Simulation summary

P21/c ZrO2 with 6.25% of the cations replaced by Na, charge-balanced by O vacancies at 4.69% site concentration, 0 GPa, Zr30Na2O61 quasirandom supercell, single configuration by r2SCAN+rVV10 -> ⟨Z*⟩ of Na 1.11 e, ⟨Z*⟩ of Zr 5.21 e, ⟨Z*⟩ of O -2.60 e
wurtzite BeO, B_O, defects of charge -3 at 1×10²⁰ cm⁻³, no scattering by free electrons or holes, mean over crystal directions by HSE06 (partly with r2SCAN force constants) + T-matrix and Boltzmann transport (remark: the same calculation in r2SCAN missed its lab check on dopants that give free carriers; the defect's scattering is probably a little low) -> drop in κ_lat at T = 300 K 62 %, excess thermal resistivity at 300 K 4.2 m K/kW
O_i in a-In-Ga-Zn-O (In:Ga:Zn = 1:1:4), site adopting a peroxide structure at charge 0, where one O sits 2.00 Å from Zn and 2.20 Å from In, and the other 1.97 and 1.99 Å from two Zn, electron chemical potential at the CBM, energies relative to ½O2 by HSE06 (remark: a learned potential made the glass; not checked against measurements, and a related check on crystals missed; one site in one model) -> formation energy at charge 0 0.66 eV
bilayer of GaSe-type In2SSe (Se-In-In-S from the bottom) on GaSe-type In2SSe (S-In-In-Se from the bottom) in AbbA AccA stacking, stacking order: bottom → top, anions: uppercase by LDA (remark: not checked against measurements) -> E − E(AbbA BaaB) 70.27 meV per unit cell, vertical distance between the nearest atomic planes of adjacent layers 3.667 angstrom
cyclo[CH(CH2CH3)CH2CH2CH2CH2] adsorbate on the Al-terminated (10-11) surface of Ni2Al3 by RPBE//rev-vdW-DF2 (remark: the same calculation in rev-vdW-DF2 missed its lab check) -> surface binding energy of the adsorbate, Eb (negative if bound) 0.23 eV, formation energy relative to CH4(g) and H2(g) 5.90 eV
the second transition state in the aqueous cleavage of the Ge-Se bond of GeH2(OH)-SeGeH3 (a cluster model of GeSe) by acid hydrolysis with H3O⁺, 3 further explicit waters, etchant at 1 mol/L, associative path; at this point: Ge-O forms by B3LYP-D4/C-PCM (remark: the vibrations don't confirm a saddle) -> Ge–Se distance to the leaving group 2.492 angstrom, imaginary-mode frequency νi (magnitude) 20 1/cm, Ge···O distance for the bond being formed 3.213 angstrom, attack angle relative to the bond to the leaving group 176 °
initially clean rutile GeO2(110) with 3.7 adsorbed HCl molecules per nm², reaction HCl(g) → HCl(surface, split or whole), A = 1.07 nm² per surface cell by HSE06//r2SCAN+rVV10 (remark: not checked against measurements; sensitive to the slab's thickness) -> avg. reaction energy, zero to current coverage -1.27 eV, mean differential reaction energy over the coverage step from 2.8 per nm² to this coverage -0.69 eV
gaseous Ag(MeCp)⁺, doublet, cation of: (methylcyclopentadienyl)silver by ωB97X-D3(BJ) -> shortest Ag–C bond length (central atom to ligand) 2.238 angstrom, max. central atom-ligand distance d(Ag-C) 3.521 angstrom
rutile TiO2 with 2 Sc for Ti and 1 W for Ti in 16 formula units, lowest arrangement found, stress-free, space group Cm, the ideal rutile cell's axes a ≤ b by PBEsol (remark: the same calculation in r2SCAN+rVV10 missed its lab check; the rutile cell can't hold a distortion that may lower it; functionals disagree on how polar it is; undoped rutile TiO2 comes out much too soft) -> frequency of the soft mode polarized along a 42 1/cm, soft-mode frequency ωs in the b direction 42 1/cm, soft TO mode frequency for E ∥ c 97 1/cm, soft-mode share of the a-axis lattice permittivity 0.24, soft-mode share of the b-axis lattice permittivity 0.24, relative weight of the soft mode in the phonon part of the permittivity (E ∥ c) 0.43
antiferrodistortive TiSrO3, V_Ti, spin-polarized, total moment 0 μB at charge state -2 and 1 μB at charge state -3, not the lowest-energy structure but a metastable one at charge state -2 by r2SCAN (remark: one charge is never the lowest (negative U); depends on the cell's size; may include a distortion of the host itself) -> configuration-coordinate difference ΔQ between the q = -2 and q = -3 equilibrium geometries 5.66 amu^½ Å, maximum displacement of any atom between the q = -2 and q = -3 geometries 0.94 angstrom
α-cristobalite SiO2(101) with 4.9 single silanols per nm², reaction O-Ta(OEt)4* + H2O → O-Ta(OH)(OEt)3* + EtOH (co-reactant's ligand exchange; following O-H* + Ta(OEt)5 → O-Ta(OEt)4* + EtOH; the grafted Ta is bonded to one O and one OH of the surface), 1.63 nm² cell by rev-vdW-DF2//r2SCAN+rVV10 (remark: not checked against measurements) -> binding energy of the reactant to the surface (negative if bound) -0.82 eV, ΔE_rxn (separated reactants → separated products) 0.62 eV, reaction energy at the best site found, after byproduct desorption and relative to the separated reactants 0.11 eV, ΔE (separated reactants → adsorbed products, before desorption) -0.54 eV, energy required to desorb the gaseous product 1.16 eV
polar Pca2₁ phase of Hf0.5Zr0.5O2 with 6.25 cat.% Sr and 6.25 cat.% W, 0 GPa, Hf14Zr14Sr2W2O64 quasirandom supercell, single configuration by LDA (remark: not checked against measurements) -> bulk modulus (Voigt–Reuss–Hill average) 214 GPa, shear modulus (Voigt–Reuss–Hill average) 102 GPa
HfAl2O5 glass, reaction Hf-O + HCl → Hf-Cl + H-O of one molecule with one Hf-O bond, one representative site: d(Hf–O) = 2.27 Å, attacked Hf neighbors 7 O, leaving O neighbors 3 Al + 1 Hf, ∠Hf–O–X = 79°, 100°, 125° from this bond by rev-vdW-DF2 on r2SCAN+rVV10 geometries (remark: the same calculation in r2SCAN+rVV10 missed its lab check on reaction energies; a learned potential made the glass; other bonds change too; the search is unsure in glasses with a metal; the molecule falls apart with no barrier) -> reaction energy ΔE referenced to the isolated molecule and the bare glass, negative if favorable 1.46 eV
reaction CH2C(C)CH* → CH2CC* + CH* on Al/Cu-terminated θ-CuAl2(101) by r2SCAN+rVV10//rev-vdW-DF2 (remark: the same calculation in rev-vdW-DF2 missed its lab check) -> intrinsic activation energy of the surface step, from the adsorbed reactant 1.44 eV
free-standing (001) slab of antipolar orthorhombic (Pbca) Hf0.5Zr0.5O2 with 6 cation layers, indexed on a 10.0 × 5.2 × 5.1 Å cell, Hf and Zr in alternate planes, bare, doped with 1 Ge for Hf per 53 Å² cell, dopants in the second cation layer by PBEsol on r2SCAN+rVV10 geometries (remark: not checked against measurements) -> solution energy E_sol of Ge from rutile-type GeO2, with release of monoclinic HfO2 0.302 eV per Ge, vacuum-level step change ΔΔE_vac (doped minus undoped, dopant side minus opposite side) 0.90 eV
an intermediate of the gas-phase ligand exchange Rh(hfac)(CO)2 + Si2H6 → RhH(CO)2 + CF3C(O)CHC(CF3)OSiH2SiH3, singlet, whose only reacting bonds are the old Rh-O and the new Rh-H; hfac: hexafluoroacetylacetonate by ωB97M-V//ωB97X-D3(BJ) (remark: not checked against measurements) -> enthalpy relative to the separated reactants at 298 K -16.6 kJ mol⁻¹
non-crystalline In-Zn oxide of metal composition In:Zn = 5:1, O atom (bonded to 3 In; to 4 In without the defect; 2.99 Å from the defect) at two interstitial H from a split H2 (charge 0; as one H on metal and a hydroxyl; the metals nearest to either H are In at 1.8 Å, Zn at 2.3 Å, In at 2.6 Å, In at 2.8 Å and In at 3.2 Å) by r2SCAN (remark: not checked against measurements; a learned potential made the glass; with the core hole its sign may differ) -> initial-state O 1s binding energy relative to the average for oxygen in the defect-free film -0.39 eV, O 1s binding energy shift without final-state effects, relative to the same atom in the absence of the defect -0.09 eV
the reaction HfH(cyclo[CCHCHCHCH])* → HfH* + cyclo[CCHCHCHCH]* on Hf/N-terminated HfN(100) by rev-vdW-DF2 (remark: this method missed its lab check; DFT didn't follow the whole path) -> intrinsic activation energy of the surface step, from the adsorbed reactant 2.23 eV
one Fe atom adsorbed on the (0001) face of Ru whose fcc hollows are saturated with H by rev-vdW-DF2 (remark: the same calculation in r2SCAN+rVV10 missed its lab check on barriers) -> adatom migration barrier for hopping in the most favorable direction 0.438 eV
single Pd atom adsorbed on monolayer 1T-ZrS2 by transition-state theory on r2SCAN+rVV10 (remark: this method missed its lab check on barriers) -> per-path rate constant for hopping in the lowest-barrier direction at 25 °C 0.38 s⁻¹, per-path rate constant for hopping in the lowest-barrier direction at 100 °C 150 s⁻¹, per-path rate constant for hopping in the lowest-barrier direction at 250 °C 130000 s⁻¹, per-path rate constant for hopping in the lowest-barrier direction at 400 °C 5.8e+06 s⁻¹
wet-etch step in which F⁻(aq) cleaves the Si-Si bond of SiF3-Si(SiH3)2GeH3 (cluster model of SiGe), extra explicit waters: 3, etchant: 1 M, mechanism: associative by ωB97M-V/C-PCM//B3LYP-D4 (remark: this method missed its lab check; no saddle was found, so a constrained structure stands in for it) -> activation free energy from the separated reactants to the first transition state (Si–F bond formation) at 25 °C 33.9 kJ mol⁻¹
α-Ga2O3 (R-3c) with Ta on 3.12% of the Ga sites (1.3×10²¹ cm⁻³), periodic array of neutral dopants, at the undoped r2SCAN lattice, site symmetry 1, no spin-orbit coupling by r2SCAN (remark: the same calculation in HSE06 missed its lab check; another form is close in energy, and other methods may prefer it) -> rigid-band conductivity effective mass of the pure host at the same free-electron density 0.438 mₑ, rigid-band unscreened plasma energy of the pristine host at equal electron density 2.02 eV
nitrogen on the oxygen site near the interface of a-Al2O3 on a-InGaZn4O7, interface 1, depth 2.3 Å into a-Al2O3, 4 aluminum neighbors by TASK (remark: one site in one model; includes a wider rearrangement of the stack; not converged with the cell's size; the same calculation in HSE06 missed its lab check) -> effective electron correlation energy, U_eff, of the defect in charge state +4 1.34 eV
non-crystalline Ga-Zn oxide of metal composition Ga:Zn = 5:1, Ga atom (bonded to 5 O; to 4 O without the defect; 2.35 Å from the defect) at interstitial H (charge +1; as a hydroxyl; nearest metals Ga at 2.3 Å, Ga at 2.4 Å, Ga at 2.7 Å, Ga at 2.9 Å and Ga at 3.1 Å) by r2SCAN (remark: such values missed their lab check; a learned potential made the glass) -> C_Q (e²qQ/h) of ⁷¹Ga -9.7 MHz, asymmetry ηQ of the quadrupole coupling tensor 0.69